Computed values

HSE predicts that Sn substituting for Pd in δ-Pd2Al3 (1 in 18) has a ΔE_sub of 3.17 eV.
HSE predicts that Cu substituting for Ta (site 2 of 2) in TaIr (space group Pmma) (1 in 12) (remark: doubtful: this method may have relaxed the cell to another structure than the given one) has a ΔE_sub of 1.05 eV.